Computed values

GGA-PBEsol run on tetragonal Na2HgSe2 (space group I4/mmm), -0.8% biaxial strain in the (001) plane finished: calculated band-gap energy = 1.00 eV
GGA-PBEsol run on tetragonal Cs2SnCl4I2 (space group I4/mmm) (remark: doubtful) finished: direction-averaged optical dielectric constant = 3.667, long-wavelength refractive index n_∞ averaged over polarisation directions = 1.915